Calculated properties

LAK on r2SCAN geometries gives a Zn atom (neighbours O at 1.94, 1.97, 2.05 and 2.49 Å; H at 1.73 Å; nearest metal Ga at 2.87 Å; 1.73 Å from the defect) at an O vacancy holding two H (charge 0; as two H on metals; the missing O was bonded to 2 In and 1 Ga; nearest metals In at 1.8 Å, Ga at 2.0 Å, In at 2.9 Å, Zn at 3.1 Å and In at 3.3 Å) in amorphous 3:1:1 indium-gallium-zinc oxide (remark: such values missed their lab check; a learned potential made the glass; includes a lasting rearrangement of the glass) a ⁶⁷Zn quadrupolar coupling constant C_Q of 11.2 MHz and an EFG asymmetry parameter η of 0.37.
DFT (r2SCAN) gives a Zn atom (bonded to 4 O; 3.98 Å from the defect) at an O vacancy (charge 0; the missing O was bonded to 3 In and 1 Zn; nearest metals Zn at 1.9 Å, In at 1.9 Å, In at 2.1 Å, In at 2.3 Å and Ga at 3.3 Å) in amorphous 2:1:3 indium-gallium-zinc oxide (remark: such values missed their lab check; a learned potential made the glass) a ⁶⁷Zn quadrupolar coupling constant C_Q of 20.4 MHz and an EFG asymmetry parameter η of 0.73.
HSE06 on r2SCAN geometries gives a Zn atom (bonded to 4 O; 3.35 Å from the defect) at interstitial H (charge -1; as a hydroxyl; nearest metals Ga at 2.4 Å, Zn at 2.7 Å, Ga at 2.8 Å, Ga at 3.0 Å and Ga at 3.0 Å) in non-crystalline Ga-Zn oxide of metal composition Ga:Zn = 2:1 (remark: such values missed their lab check; a learned potential made the glass; metals trap two of the electrons; the sign means little, as η is near 1) a ⁶⁷Zn quadrupolar coupling constant C_Q of 16.9 MHz.
LAK on r2SCAN geometries predicts that a Zn atom (with a share of the trapped electrons; neighbours O at 1.95, 2.00 and 2.15 Å; nearest metal In at 2.72 Å; 1.75 Å from the defect) at an O vacancy (charge 0; the missing O was bonded to 2 In and 2 Zn; nearest metals In at 1.5 Å, Zn at 1.8 Å, Zn at 2.2 Å, Ga at 3.0 Å and In at 3.1 Å) in amorphous 1:1:4 indium-gallium-zinc oxide (remark: such values missed their lab check; a learned potential made the glass) has a ⁶⁷Zn quadrupolar coupling constant C_Q of 17.5 MHz and an EFG asymmetry parameter η of 0.04.
r2SCAN with semicore states predicts that a Zn atom (bonded to 4 O at 1.97 to 2.07 Å) in non-crystalline Ga-Zn oxide of metal composition Ga:Zn = 5:1 (quenched structure 4, no defects) (remark: such values missed their lab check; a learned potential made the glass) has a ⁶⁷Zn quadrupolar coupling constant C_Q of -11.8 MHz.
LAK on r2SCAN geometries predicts that a Zn atom (bonded to 5 O at 2.04 to 2.25 Å) in amorphous 1:3:6 indium-gallium-zinc oxide (quenched structure 6, no defects) (remark: such values missed their lab check; a learned potential made the glass) has a ⁶⁷Zn quadrupolar coupling constant C_Q of 29.1 MHz.
LAK on r2SCAN geometries gives a Zn atom (bonded to 5 O; to 4 O without the defect; 3.80 Å from the defect) at an O vacancy (charge +2; the missing O was bonded to 3 In; nearest metals In at 2.3 Å, In at 2.4 Å, In at 2.5 Å, Zn at 3.2 Å and In at 3.4 Å) in amorphous 2:1:2 indium-gallium-zinc oxide (remark: such values missed their lab check; a learned potential made the glass; includes a lasting rearrangement of the glass) a ⁶⁷Zn quadrupolar coupling constant C_Q of 20.9 MHz.
DFT (r2SCAN) predicts that a Zn atom (bonded to 5 O; to 4 O without the defect; 2.25 Å from the defect) at an O vacancy (charge +2; the missing O was bonded to 2 In and 1 Zn; nearest metals Zn at 2.3 Å, In at 2.3 Å, In at 2.5 Å, Zn at 3.0 Å and Zn at 3.1 Å) in amorphous In-Zn oxide (In:Zn = 5:1) (remark: such values missed their lab check; a learned potential made the glass) has a ⁶⁷Zn quadrupolar coupling constant C_Q of 27.5 MHz and an EFG asymmetry parameter η of 0.37.
LAK on r2SCAN geometries predicts that a Zn atom (bonded to 4 O at 1.92 to 2.01 Å) in non-crystalline Ga-Zn oxide of metal composition Ga:Zn = 1:1 (quenched structure 7, no defects) (remark: such values missed their lab check; a learned potential made the glass) has a ⁶⁷Zn quadrupolar coupling constant C_Q of 16.3 MHz.
LAK on r2SCAN geometries gives a Zn atom (bonded to 4 O; 3.81 Å from the defect) at interstitial H (charge -1; as H on metal; nearest metals Zn at 1.7 Å, Ga at 1.9 Å, Zn at 2.4 Å, Ga at 2.5 Å and In at 3.4 Å) in amorphous 1:2:1 indium-gallium-zinc oxide (remark: such values missed their lab check; a learned potential made the glass; usually not the lowest form at this charge) a ⁶⁷Zn quadrupolar coupling constant C_Q of 35.0 MHz.
HSE06 on r2SCAN geometries predicts that a Zn atom (bonded to 4 O; 2.89 Å from the defect) at interstitial H (charge -1; as H on metal; nearest metals Zn at 1.7 Å, Ga at 2.0 Å, In at 2.2 Å, In at 2.3 Å and Zn at 2.9 Å) in amorphous 2:3:1 indium-gallium-zinc oxide (remark: such values missed their lab check; a learned potential made the glass; usually not the lowest form at this charge) has a ⁶⁷Zn quadrupolar coupling constant C_Q of 22.5 MHz.
DFT (r2SCAN) gives a Zn atom (bonded to 4 O; 3.99 Å from the defect) at an O vacancy with one H 2.2 Å away (charge -1; as H on metal; the missing O was bonded to 2 In and 2 Ga; the metals nearest to the vacant site are In at 1.5 Å, Zn at 1.7 Å, In at 2.3 Å, Ga at 2.8 Å and Ga at 3.7 Å) in amorphous 4:2:3 indium-gallium-zinc oxide (remark: such values missed their lab check; a learned potential made the glass; metals trap two of the electrons, and in HSE06 such forms are almost never as stable as charge +1) a ⁶⁷Zn quadrupolar coupling constant C_Q of 24.4 MHz and an EFG asymmetry parameter η of 0.86.
r2SCAN with semicore states gives a Zn atom (bonded to 5 O at 1.98 to 2.14 Å) in non-crystalline In-Zn oxide of metal composition In:Zn = 1:2 (quenched structure 6, no defects) (remark: such values missed their lab check; a learned potential made the glass) a ⁶⁷Zn quadrupolar coupling constant C_Q of 12.2 MHz.
HSE06 on r2SCAN geometries predicts that a Zn atom (bonded to 4 O; 3.97 Å from the defect) at interstitial H (charge -1; as H on metal; nearest metals Zn at 1.7 Å, In at 1.9 Å, Zn at 2.2 Å, In at 2.5 Å and Zn at 2.9 Å) in non-crystalline In-Zn oxide of metal composition In:Zn = 1:3 (remark: such values missed their lab check; a learned potential made the glass; usually not the lowest form at this charge) has a ⁶⁷Zn quadrupolar coupling constant C_Q of 26.2 MHz.
LAK on r2SCAN geometries predicts that a Zn atom (bonded to 4 O at 1.91 to 1.98 Å) in non-crystalline In-Zn oxide of metal composition In:Zn = 2:1 (quenched structure 6, no defects) (remark: such values missed their lab check; a learned potential made the glass) has a ⁶⁷Zn quadrupolar coupling constant C_Q of 22.5 MHz.
HSE06 on r2SCAN geometries gives a Zn atom (bonded to 4 O; 3.15 Å from the defect) at an O vacancy (charge 0; the missing O was bonded to 1 Ga and 2 Zn; nearest metals Zn at 1.6 Å, Zn at 1.6 Å, Ga at 1.6 Å, Zn at 3.2 Å and Zn at 3.4 Å) in non-crystalline Ga-Zn oxide of metal composition Ga:Zn = 1:5 (remark: such values missed their lab check; a learned potential made the glass; the sign means little, as η is near 1) a ⁶⁷Zn quadrupolar coupling constant C_Q of -23.1 MHz.
LAK on r2SCAN geometries gives a Zn atom (bonded to 4 O at 1.91 to 2.05 Å) (the lower in coupling of 2 such) in non-crystalline In-Zn oxide of metal composition In:Zn = 1:5 (quenched structure 4, no defects) (remark: such values missed their lab check; a learned potential made the glass) a ⁶⁷Zn quadrupolar coupling constant C_Q of 20.4 MHz.
DFT (r2SCAN) gives a Zn atom (bonded to 4 O; 3.66 Å from the defect) at interstitial H (charge -1; as H on metal; nearest metals Ga at 1.7 Å, Zn at 1.9 Å, Zn at 2.6 Å, Ga at 3.1 Å and Ga at 3.3 Å) in amorphous In-Ga-Zn oxide (In:Ga:Zn = 1:4:1) (remark: such values missed their lab check; a learned potential made the glass; usually not the lowest form at this charge) a ⁶⁷Zn quadrupolar coupling constant C_Q of 21.3 MHz and an EFG asymmetry parameter η of 0.86.
DFT (r2SCAN) gives a Zn atom (bonded to 4 O; 2.37 Å from the defect) at interstitial H (charge +1; as a hydroxyl; nearest metals Zn at 2.4 Å, Ga at 2.4 Å, Zn at 2.5 Å, Zn at 2.7 Å and Ga at 2.9 Å) in non-crystalline Ga-Zn oxide of metal composition Ga:Zn = 1:2 (remark: such values missed their lab check; a learned potential made the glass) a ⁶⁷Zn quadrupolar coupling constant C_Q of 6.7 MHz and an EFG asymmetry parameter η of 0.72.
HSE06 on r2SCAN geometries gives a Zn atom (bonded to 5 O and 1 H; to 4 O without the defect; 1.91 Å from the defect) at interstitial H (charge -1; as H on metal; nearest metals Zn at 1.6 Å, Zn at 1.9 Å, Ga at 2.5 Å, Zn at 2.6 Å and Ga at 3.0 Å) in amorphous In-Ga-Zn oxide (In:Ga:Zn = 1:1:2) (remark: such values missed their lab check; a learned potential made the glass; usually not the lowest form at this charge; the sign means little, as η is near 1) a ⁶⁷Zn quadrupolar coupling constant C_Q of 9.9 MHz.
DFT (r2SCAN) predicts that a Zn atom (bonded to 3 O; 3.61 Å from the defect) at an O vacancy with one H 3.6 Å away (charge -1; as H on metal; the missing O was bonded to 3 In and 1 Ga; the metals nearest to the vacant site are Zn at 1.5 Å, Ga at 1.6 Å, In at 2.5 Å, Zn at 2.8 Å and Zn at 3.5 Å) in amorphous 3:1:2 indium-gallium-zinc oxide (remark: such values missed their lab check; a learned potential made the glass; it may ionize in a larger cell; metals trap two of the electrons, and in HSE06 such forms are almost never as stable as charge +1) has a ⁶⁷Zn quadrupolar coupling constant C_Q of 49.5 MHz and an EFG asymmetry parameter η of 0.37.
r2SCAN with semicore states predicts that a Zn atom (bonded to 5 O at 1.91 to 2.43 Å) in a-InGaZnO4 (cooling rate 3 K/ps) (quenched structure 6, no defects) (remark: such values missed their lab check; a learned potential made the glass) has a ⁶⁷Zn quadrupolar coupling constant C_Q of -34.0 MHz.
HSE06 on r2SCAN geometries gives a Zn atom (bonded to 4 O; to 5 O without the defect; 3.68 Å from the defect) at an O vacancy (charge 0; the missing O was bonded to 4 Zn; nearest metals Zn at 1.6 Å, Zn at 1.6 Å, Zn at 1.7 Å, Zn at 2.1 Å and Ga at 3.5 Å) in amorphous 5:1:6 indium-gallium-zinc oxide (remark: such values missed their lab check; a learned potential made the glass) a ⁶⁷Zn quadrupolar coupling constant C_Q of -18.2 MHz.
DFT (r2SCAN) predicts that a Zn atom (bonded to 4 O; 3.99 Å from the defect) at interstitial H (charge -1; as a hydroxyl; nearest metals Zn at 2.5 Å, Zn at 2.5 Å, In at 2.6 Å, In at 2.9 Å and In at 3.1 Å) in amorphous In-Zn oxide (In:Zn = 1:1) (remark: such values missed their lab check; a learned potential made the glass; it may ionize in a larger cell; metals trap two of the electrons, and in HSE06 such forms are almost never as stable as charge +1; includes a lasting rearrangement of the glass) has a ⁶⁷Zn quadrupolar coupling constant C_Q of 26.3 MHz and an EFG asymmetry parameter η of 0.57.
HSE06 on r2SCAN geometries predicts that a Zn atom (bonded to 5 O; to 6 O without the defect; 2.55 Å from the defect) at an O vacancy with one H 3.7 Å away (charge -1; as H on metal; the missing O was bonded to 4 In; the metals nearest to the vacant site are Ga at 1.7 Å, In at 1.7 Å, In at 1.8 Å, In at 3.2 Å and Zn at 3.6 Å) in amorphous In-Ga-Zn oxide (In:Ga:Zn = 4:1:1) (remark: such values missed their lab check; a learned potential made the glass; it may ionize in a larger cell; metals trap two of the electrons, and in HSE06 such forms are almost never as stable as charge +1) has a ⁶⁷Zn quadrupolar coupling constant C_Q of 17.9 MHz.
DFT (r2SCAN) gives a Zn atom (bonded to 4 O; 3.44 Å from the defect) at interstitial H (charge +1; as a hydroxyl; nearest metals In at 2.4 Å, In at 2.6 Å, Ga at 3.0 Å, In at 3.1 Å and In at 3.3 Å) in amorphous In-Ga-Zn oxide (In:Ga:Zn = 3:2:1) (remark: such values missed their lab check; a learned potential made the glass) a ⁶⁷Zn quadrupolar coupling constant C_Q of -18.0 MHz and an EFG asymmetry parameter η of 0.85.